Simulation summary

At the PBE0 level, Ba₄Ti₃SnO₁₂ (space group R3m) (remark: doubtful: it includes the strain energy of another functional's geometry) shows an energy of mixing from BaTiO3 and BaSnO3 in the R3m structure of -3.000 meV/atom.